We ran r²SCAN+rVV10 on Na2PbPoSe4 (Cmmm) and found that its calculated energy band gap is 0.00 eV.
When ZnLi2GeS4 (Pmn2_1, #31) is calculated with HSE, the calculated energy band gap is 3.42 eV. As measured, ZnLi2GeS4 (β, monoclinic, Pc) has a band gap of 3.49 eV.
We ran r²SCAN+rVV10 on SrZnSiSe4 (I222) and found that its atomic volume is 25.9 Å³/atom.
When NdEr2O3Br3 (P-3m1) is calculated with r²SCAN, the atomic volume is 21.9 Å³/atom.
We ran r²SCAN on rhombohedral NaAsF6 (R-3) and found that its E_f is -2.56 eV atom⁻¹.
When PbBiO2F (P2221) is calculated with GGA-PBEsol, the E_f is -1.51 eV atom⁻¹.
When Bi2Au2Ba (P4/nmm, #129) is calculated with r²SCAN+rVV10, the E_f is -0.56 eV atom⁻¹.
When SrHgSn (P63mc) is calculated with phonons alone in PBEsol, at 300 K, the electronic mean free path ℓ at T = 300 K is 19.3 nm.
When Ni2MgB2 (I4/mmm, #139) is calculated with phonons alone in r²SCAN, at 300 K, the electron mean free path λ at 300 K (r2SCAN) is 6.0 nm.
We ran HSE on zinc-blende CdSe and found that its calculated energy band gap is 1.51 eV. Experiment gives CdSe (F-43m) a band gap of 1.7 eV (sphalerite, 300 K, direct).
When InBiSe2 (R-3m, #166) is calculated with r²SCAN, the mass per unit volume is 6.96 g/cm^3, the energy above the lowest-energy combination of other phases is 107 meV/atom, the cohesive energy (E_coh) is 2.86 eV atom⁻¹ and the DOS(EF) is 0.01 per eV per atom.
When Cu4MgYb (F-43m, #216) is calculated with r²SCAN, the mass per unit volume is 8.25 g/cm^3, the energy above the lowest-energy combination of other phases is -24 meV/atom, the cohesive energy (E_coh) is 3.41 eV atom⁻¹ and the DOS(EF) is 0.75 per eV per atom.